DFT results

| formula | symmetry | case | method | mean atomic volume [Å³/atom] |
|---|---|---|---|---|
| tetragonal HgBa2Ca2Cu3O8 | P4/mmm | under biaxial strain of -1.5% in the (100) plane | PBEsol | 14.4 |